## ordered Ga0.5Al0.5Sb (space group Pm, #6), uniaxial [010] strain of -1.6%
PBEsol results
volume: 28.7 Å³/atom

## TaW2Mo (space group P2/m, #10), uniaxial [010] strain of +1%
SevenNet-0 (machine-learned potential) results
volume: 16.6 Å³/atom